DFT results

transition-state theory on optB88-vdW//r²SCAN+rVV10 predicts that the reaction Mo(CO)6 → Mo(CO)5* + CO* at a full inhibitor layer of ethanol (bound by EtOH → C2H5O* + ½ H2; 6.7 per nm²), less one molecule per cell, on bare TiN(100) (1.78 nm² cell, gas at 10 Pa) (remark: not checked against measurements; with estimated vibrations) has a Arrhenius activation energy of the reaction from the adsorbed state (250 °C) of 1.44 eV, a log10 of the rate constant of the reaction from the adsorbed state in s⁻¹ (250 °C) of -3.3 and a log10 of the forward rate per site in s⁻¹, ignoring the reverse reaction (250 °C) of -9.8.
r²SCAN+rVV10 gives an inhibitor layer of (3-aminopropyl)triethoxysilane (bound by APTES + H* → SiC7H18NO2* + C2H6O) on a-HfO₂ with an OH site density of 6.7 sites/nm² (1.19 nm² cell) (remark: this method missed its lab check on layers' densities and losses; one patch of a glass that a learned potential made) a reaction energy per added molecule (from 0 to 0.8 per nm²) of -1.89 eV.
rev-vdW-DF2//r²SCAN+rVV10 predicts that H2 adsorbed on a full inhibitor layer of (dimethylamino)trimethylsilane (bound by SiMe3(NMe2) → SiC5H14N* + ½ H2; 2.0 per nm²) on bare tungsten(110) (1.48 nm² cell) (remark: r2SCAN+rVV10 missed its lab check on layers' densities and losses) has a molecular adsorption energy (negative if bound) of -0.05 eV.
optB88-vdW//r²SCAN+rVV10 predicts that the reaction O-H* + Ni(dmap)2 → O-Ni(dmap)* + Hdmap (Ni(dmap)2 = bis(1-dimethylamino-2-propoxo)nickel) at a full inhibitor layer of (dimethylamino)trimethylsilane (bound by SiMe3(NMe2) + H* → SiC3H9* + C2H7N; 0.7 per nm²) on methylated amorphous SiO₂ as a model for SiOCH, with 2.8 Si–CH₃ nm⁻² and 1.4 OH nm⁻² (1.45 nm² cell) (remark: not checked against measurements; an unconfirmed saddle; one patch of a glass that a learned potential made; the slab may have a lower form) has a transition-state energy (relative to the separated reactants) of 0.00 eV, an activation barrier (from the adsorbed state) of 1.20 eV and a shift of the transition-state energy by the inhibitor (inhibited less uninhibited surface, each at its best site) of 0.76 eV.